aqueous GeCl(OH)2-OGeH3 + H2O2 reaction (Ge–O cleaved, etchant O–O bond preserved, GeO2 cluster model), associative pathway, 3 additional explicit waters, etchant concentration 1 mol/L; r2SCAN-D4/SMD//B3LYP-D4 (remark: this method missed its lab check); ΔG‡ at 25 °C (maximum rise in G from the reactants or any prior minimum) 43.1 kJ mol⁻¹; decadic logarithm of the Eyring–Polanyi rate per bond in s⁻¹ at 25 °C with etchant at 1 mol dm⁻³ 5.2
Si-O hydrolysis of Si(OH)3-OGa(OH)2(H2O)(aq) by H2O (Ga silicate cluster), associative mechanism in pure water, 3 extra explicit H2O, alternative to the lowest-energy path found; ωB97M-V/SMD//B3LYP-D4 (remark: this method missed its lab check; the metal has fewer neighbors than in many solids, so may react far more easily than its film; the metal may hold too few waters; forms with a further bridge, which can be much lower, were left out); ΔG‡ at 25 °C (maximum rise in G from the reactants or any prior minimum) 77.9 kJ mol⁻¹
Si–Ge bond cleavage in SiH(GeH3)(OH)-GeH3 (a cluster model of SiGe) by F⁻ in aqueous solution, associative pathway, 3 additional explicit waters, etchant concentration 1 mol/L; ωB97M-V/C-PCM//B3LYP-D4 (remark: this method missed its lab check; ωB97M-V's barriers for Ge and SiGe are far above those from measured etch rates); ΔG‡ at 25 °C (maximum rise in G from the reactants or any prior minimum) 32.2 kJ mol⁻¹; decadic logarithm of the Eyring–Polanyi rate per bond in s⁻¹ at 25 °C with etchant at 1 mol dm⁻³ 7.1
aqueous-phase Si–N bond breaking by H3PO4 in silicon nitride modeled by the Si(NHSiH3)(OH)2-NHSiH3 cluster, associative pathway, 3 additional explicit waters, etchant concentration 1 mol/L; ωB97M-V/SMD//B3LYP-D4 (remark: this method missed its lab check; ωB97M-V's Si-N barriers are far below those from measured etch rates); ΔG‡ at 25 °C (maximum rise in G from the reactants or any prior minimum) 42.8 kJ mol⁻¹; decadic logarithm of the Eyring–Polanyi rate per bond in s⁻¹ at 25 °C with etchant at 1 mol dm⁻³ 5.3; base-10 logarithm of the second-order rate constant per bond in L/(mol·s) from the Eyring equation at 25 °C and infinite dilution 5.3
the aqueous cleavage of the Zr-O bond of Zr(OH)3-OSi(OH)3 (a cluster model of a silicate of Zr) by OH⁻, 3 further explicit waters, etchant at 1 mol/L, hydrolysis; LC-ωPBE-D3(BJ)/SMD//B3LYP-D4 (remark: this method missed its lab check; the metal has fewer neighbors than in many solids, so may react far more easily than its film; the metal may hold too few waters; ωB97M-V's barriers on metals are below measured ones; forms with a further bridge, which can be much lower, were left out); ΔG‡ at 25 °C (maximum rise in G from the reactants or any prior minimum) 46.7 kJ mol⁻¹; decadic logarithm of the Eyring–Polanyi rate per bond in s⁻¹ at 25 °C with etchant at 1 mol dm⁻³ 4.6
aqueous hydrolysis of the silicon model compound Si(SiH3)3-SiH3 at the Si-Si bond, direct reaction in pure water with 3 more waters included explicitly, no intermediate adduct; r2SCAN-D4/SMD//B3LYP-D4 (remark: this method missed its lab check); ΔG‡ at 25 °C (maximum rise in G from the reactants or any prior minimum) 150.6 kJ mol⁻¹; log10 k (Eyring, per bond, k in s⁻¹, 25 °C, pure water) -13.6
HF attack on the phosphosilicate glass (PSG) model cluster PO(OH)2-OSi(OH)3 in water with rupture of the P–O bond, associative pathway, 3 additional explicit waters, etchant concentration 1 mol/L; LC-ωPBE-D3(BJ)/SMD//B3LYP-D4 (remark: this method missed its lab check); ΔG‡ at 25 °C (maximum rise in G from the reactants or any prior minimum) 112.8 kJ mol⁻¹; decadic logarithm of the Eyring–Polanyi rate per bond in s⁻¹ at 25 °C with etchant at 1 mol dm⁻³ -7.0
aqueous reaction Si(NHSiH3)(NH2)2-NHSiH3 + HF2⁻ (Si–N scission, SiN_x cluster model), 3 extra explicit H2O, [etchant] = 1 M, associative alternative to the lowest pathway found; r2SCAN-D4/SMD//B3LYP-D4 (remark: this method missed its lab check; ωB97M-V's Si-N barriers are far below those from measured etch rates); ΔG‡ at 25 °C (maximum rise in G from the reactants or any prior minimum) 61.9 kJ mol⁻¹
Ga(OH)2(H2O)-OGa(OH)2(H2O) + HF2⁻ + NH4⁺ reaction (aqueous, Ga-O cleavage, Ga2O3 cluster model), 3 extra explicit H2O, [preassociated etchant] = 1 M, via initial coordination of the entering group to the metal; r2SCAN-D4/SMD//B3LYP-D4 (remark: this method missed its lab check; the metal has fewer neighbors than in many solids, so may react far more easily than its film; the metal may hold too few waters; ωB97M-V's barriers on metals are below measured ones; forms with a further bridge, which can be much lower, were left out); ΔG‡ at 25 °C (maximum rise in G from the reactants or any prior minimum) 30.5 kJ mol⁻¹; log10 of the per-bond transition state theory rate in s⁻¹ at 25 °C with 1 M preformed etchant complex 7.5
aqueous-phase H3O⁺-mediated hydrolysis of the Si–N linkage in hydrogen-rich nitride or polysilazane modeled as the SiH(NH2)2-NHSiH3 cluster, 3 extra explicit H2O, [etchant] = 1 M, associative alternative to the lowest pathway found; r2SCAN-D4/SMD//B3LYP-D4 (remark: this method missed its lab check; ωB97M-V's Si-N barriers are far below those from measured etch rates); ΔG‡ at 25 °C (maximum rise in G from the reactants or any prior minimum) 63.3 kJ mol⁻¹
Ge-H bond oxidation by aqueous HO2⁻ (SiGe cluster model GeH(SiH3)(OH)-H), microsolvated by 3 additional H2O, c(etchant) = 1 mol/L, oxidation in multiple steps; PBE0-D3(BJ)/SMD//B3LYP-D4 (remark: this method missed its lab check; ωB97M-V's barriers for Ge and SiGe are far above those from measured etch rates); ΔG‡ at 25 °C (maximum rise in G from the reactants or any prior minimum) 100.1 kJ mol⁻¹; decadic logarithm of the Eyring–Polanyi rate per bond in s⁻¹ at 25 °C with etchant at 1 mol dm⁻³ -4.7
aqueous cleavage of the Ge-O bond of Ge(OH)3-OSiH3 (a cluster model of SiGe's oxide) by acetic acid, associative pathway, 3 additional explicit waters, etchant concentration 1 mol/L; ωB97M-V/SMD//B3LYP-D4 (remark: this method missed its lab check); ΔG‡ at 25 °C (maximum rise in G from the reactants or any prior minimum) 53.2 kJ mol⁻¹; decadic logarithm of the Eyring–Polanyi rate per bond in s⁻¹ at 25 °C with etchant at 1 mol dm⁻³ 3.5; base-10 logarithm of the second-order rate constant per bond in L/(mol·s) from the Eyring equation at 25 °C and infinite dilution 3.5
the aqueous cleavage of the Si-Si bond of SiH-Si under the dimer of a nine-atom cage cut from Si(100) and capped with H (a cluster model of silicon) by OH⁻, 3 further explicit waters, etchant at 1 mol/L, associative path; LC-ωPBE-D3(BJ)/SMD//B3LYP-D4 (remark: this method missed its lab check); ΔG‡ at 25 °C (maximum rise in G from the reactants or any prior minimum) 70.8 kJ mol⁻¹; decadic logarithm of the Eyring–Polanyi rate per bond in s⁻¹ at 25 °C with etchant at 1 mol dm⁻³ 0.4
oxidative attack of the aqueous HO2⁻ ion on the Ge–Si bond of Ge(OSiH3)(SiH3)2-SiH3 (a model cluster for SiGe covered by its native oxide), microsolvated by 3 additional H2O, c(etchant) = 1 mol/L, oxidation in multiple steps; ωB97M-V/SMD//B3LYP-D4 (remark: this method missed its lab check; ωB97M-V's barriers for Ge and SiGe are far above those from measured etch rates); ΔG‡ at 25 °C (maximum rise in G from the reactants or any prior minimum) 23.7 kJ mol⁻¹; decadic logarithm of the Eyring–Polanyi rate per bond in s⁻¹ at 25 °C with etchant at 1 mol dm⁻³ 8.6; base-10 logarithm of the second-order rate constant per bond in L/(mol·s) from the Eyring equation at 25 °C and infinite dilution 9.2
HF2⁻-induced Si–O bond scission in Si(CH3)2F–OSiH3 (low-k OSG cluster model) in aqueous solution, associative pathway, 3 additional explicit waters, etchant concentration 1 mol/L; ωB97M-V/C-PCM//B3LYP-D4 (remark: this method missed its lab check); ΔG‡ at 25 °C (maximum rise in G from the reactants or any prior minimum) 66.3 kJ mol⁻¹; decadic logarithm of the Eyring–Polanyi rate per bond in s⁻¹ at 25 °C with etchant at 1 mol dm⁻³ 1.2
attack of F⁻(aq) that cleaves the Hf–O linkage in Hf(OH)3–OSi(OH)3 (a molecular model of hafnium silicate), 3 additional explicit H₂O, etchant at 1 mol L⁻¹, path starting with binding of the new group at the metal center; ωB97M-V/SMD//B3LYP-D4 (remark: this method missed its lab check; the metal has fewer neighbors than in many solids, so may react far more easily than its film; the metal may hold too few waters; ωB97M-V's barriers on metals are below measured ones; forms with a further bridge, which can be much lower, were left out); ΔG‡ at 25 °C (maximum rise in G from the reactants or any prior minimum) 54.0 kJ mol⁻¹; decadic logarithm of the Eyring–Polanyi rate per bond in s⁻¹ at 25 °C with etchant at 1 mol dm⁻³ 3.3